First-principles data

| Crystal | Space group | Case | Theory | Remark | E_form [eV] |
|---|---|---|---|---|---|
| ordered Ge0.75Si0.25 | P-6m2 | neutral H interstitial, 32-site supercell, μ_Si at the Si-rich limit | MACE-MPA-0 (machine-learned potential) | - | 0.98 |
| magnesium antimonide Mg3Sb2 | P-3m1 | neutral Li interstitial, 45-site supercell, μ_Mg at the Mg-rich limit | rev-vdW-DF2 | doubtful: it includes the strain energy of another functional's geometry | -0.16 |
| ZrSnSe4 | C2/m | neutral Sn-on-Zr antisite, 36-atom cell, from the pure elements | r2SCAN+rVV10 | doubtful: it includes the strain energy of another functional's geometry | 3.29 |
| Al4GeO8 | C2/m | neutral O vacancy (next to 2 Al and 1 Ge), 26-atom cell, from the pure elements | SevenNet-0 (machine-learned potential) | - | 5.45 |
| Ga2In2SSe3 | P3m1 | neutral interstitial In, biaxially strained by -0.5% in the (0001) plane, supercell of 32 atoms, pure-element chemical potentials | PBE+D3(BJ) | doubtful | 1.52 |
| MgSnSTe | R3m | neutral Te vacancy, supercell size: 28 atoms, reference: pure elements | SevenNet-l3i5 (machine-learned potential) | doubtful: it includes the strain energy of another functional's geometry | 1.21 |
| SnSi5C6 | P3m1 | neutral Sn vacancy, 48-atom cell, from the pure elements | GGA-PBEsol | - | 4.01 |
| cubic AlP | - | neutral Al vacancy, 54-site supercell, μ_P at the P-rich limit | LDA | doubtful: it includes the strain energy of another functional's geometry | 3.91 |
| CaCdSi2O6 | C2/c | neutral Cd vacancy, 40-atom cell, from the pure elements | r²SCAN | - | 6.37 |
| BiPd intermetallic | P63/mmc | neutral Pd vacancy, 32-site supercell, μ_Pd at the Pd-rich limit | r²SCAN | doubtful | 0.73 |
| yttrium boride YB6 | Pm-3m | neutral C interstitial, 28-site supercell, μ_Y at the Y-rich limit | SevenNet-0 (machine-learned potential) | - | 1.19 |
| barium tin oxide BaSnO3 | Cmmm | neutral O vacancy (site 2 of 2), biaxially strained by -1.2% in the (110) plane, supercell of 30 atoms, pure-element chemical potentials | PBE+D3 | doubtful: it includes the strain energy of another functional's geometry | 3.50 |
| platinum nickel telluride PtNiTe2 | R3m | neutral Pt vacancy, biaxially strained by +1.5% in the (0001) plane, supercell of 28 atoms, pure-element chemical potentials | rev-vdW-DF2 | - | 1.29 |
| Sr3As2O8 | R-3m | neutral O vacancy (2-fold site), 52-atom cell, from the pure elements | MACE-MPA-0+D3(BJ) (machine-learned potential) | - | 3.04 |
| indium aluminum oxide InAlO3 | C2/m | neutral Al antisite on the In site, supercell size: 30 atoms, reference: pure elements | GGA-PBE | - | -3.04 |
| GaBSb2 | R3m | neutral Sb antisite on the Ga site, supercell size: 28 atoms, reference: pure elements | GGA-PBEsol | - | 1.97 |